{"formula": "Ti6PdAg2", "sg": "I4/mmm", "xc": "r2SCAN", "calculated density [g/cc]": 6.72, "E_compound − E_competing phases [meV atom⁻¹]": 3, "crystal binding energy relative to isolated atoms [eV per atom]": 4.39, "density of states at the Fermi energy [per eV per atom]": 0.51}